BaAgCuPb2 (space group P4/nmm) by PET-MAD-S 1.6 (machine-learned potential) (remark: without LO-TO splitting) -> highest zone-center phonon frequency 152 cm-1